## adsorbate-free Si(001)-(2x1), band of the symmetric C-H stretch of CH3 bonded to Si (one mode per cell) at the reacting site after the step SiH3CH3(g) → SiH2CH3* + H* (at the two atoms of one dimer (bare Si and bare Si)), computational cell 2.4 nm² in area
GGA-PBEsol results
remark: not checked against measurements; the product may have lower forms; rough, from few k-points
infrared intensity (per cell, summed over both in-plane directions): 3.4 km/mol

## amorphous SiO₂ with a surface OH density of 4.1 nm⁻², band of the antisymmetric Si-O stretch of O bonded to two Si (mixed with the rock of CH3 bonded to N; one mode per cell) at the reacting site after the step O-H* + SiMe3(NMe2) → O-SiMe2(NMe2)* + CH4, computational cell 1.5 nm² in area
r2SCAN+rVV10 results
remark: not checked against measurements; one small patch, and a learned potential made the glass; noisy force constants; the product may have lower forms
infrared intensity (per cell, field normal to the surface): 210 km/mol